compound; symmetry; system; functional; remark; result
TaNbAs2P2; Cm; -; optB86b-vdW; doubtful: it includes the strain energy of another functional's geometry; formation energy -0.6 eV per atom
orthorhombic ZnCdCu2F8; Cccm; -; PBE; -; formation energy -1.8 eV per atom
Co2Al13Zn; Amm2; -; LAK; -; density of states within about 0.4 eV of the Fermi level 0.472 states/eV per atom
Mg3Mn4O7; Immm; -2.4% biaxial strain in the (100) plane; PET-OMat-S (machine-learned potential); -; "energy relative to the unstrained cell 11.39 meV/atom; mean in-plane stress, positive in tension -7.236 GPa"
monoclinic CuGaSSe; Cc; -0.75% (001) biaxial strain; PBE; -; "energy relative to the unstrained cell 0.631 meV/atom; mean in-plane stress, positive in tension -0.653 GPa"
tetragonal Pb2NbTiO6; P4/mmm; -; r2SCAN; -; density of states within about 0.2 eV of the Fermi level 0.238 states/eV per atom
orthorhombic Pt3Zn3Sb2; Pmm2; pressure: 4 GPa; PET-OMAD-S (machine-learned potential); -; volume 16 Å³ per atom
trigonal RuNiCuAl3; P3m1; -; PBEsol; -; "density 6.662 g/cm³; mean distance to the nearest neighbour 2.509 Å; lattice constant a 4.132 Å; lattice constant c 5.128 Å; mean distance from the Ru site to its 14 nearest neighbours 2.696 Å"